DFT results

delafossite silver aluminate in R3̄m, #166, P = 3 GPa by LC-ωPBE => calculated E_g (direct) 9.089 eV